Computed values

Calculations on PdCoSc3 (space group Fmmm) with r²SCAN yield an average Bader charge of Sc of 1.38 e, an average Bader charge of Co of -2.26 e and an average Bader charge of Pd of -1.87 e.
Calculations on Nb3Ta3Sb2 (space group Pmm2) with r²SCAN yield a C11 of 348 GPa, a C12 of 107 GPa, a C13 of 108 GPa, a C22 of 368 GPa, a C23 of 103 GPa and a C33 of 359 GPa.
Calculations on PtMnSr2O6 (space group I4/m) with r²SCAN+U yield a d ln M/d ln V of 2.02 and a B of 152 GPa.
Calculations on Cu3Pr3Sb4 (space group I-43d) with HSE06 (remark: 4f levels left out) yield a calculated bandgap energy of 0.45 eV.